Simulation summary

SCAN run on FeGa2Te4 (P-42m) finished: net spin moment = 0.00 Bohr magnetons per atom